- TaCrN2 [#123]: PBE net spin moment 0.58 Bohr magnetons per atom
- MgCr2O4 (magnesium chromite) [#36], [001] axis strained uniaxially by +0.5%: PBE net spin moment 0.00 Bohr magnetons per atom
- MnPSe3 (manganese phosphorus triselenide) [#12], with the lattice vectors of MnPTe3: rev-vdW-DF2 net spin moment 0.00 Bohr magnetons per atom
- VSe2 (vanadium diselenide), 2D sheet, with the lattice vectors of NbSe2: PBEsol net spin moment 0.32 Bohr magnetons per atom
- Co2Fe3Pt3 [#115]: LDA net spin moment 1.51 Bohr magnetons per atom
- CuCl2, sheet, +1.5% uniaxial strain in its plane, at right angles to a shortest lattice vector: WC (remark: doubtful) net spin moment 0.04 Bohr magnetons per atom
- Fe3Sr2LiO6 [#69]: r2SCAN net spin moment 0.00 Bohr magnetons per atom
- PtCrO2 [R-3m]: PBEsol (remark: not the ground state) net spin moment 0.74 Bohr magnetons per atom
- NiMgO2 [#12], (001)-plane biaxial strain: -0.75%: PBE (remark: doubtful) net spin moment 0.17 Bohr magnetons per atom
- Ru3VB4 [#176]: PBE net spin moment 0.00 Bohr magnetons per atom
- AlCoAu2 [#156], under 2.5 GPa pressure: optB88-vdW net spin moment 0.25 Bohr magnetons per atom
- FeNiB2 [Amm2], -2.4% uniaxial strain along [010]: LDA net spin moment 0.09 Bohr magnetons per atom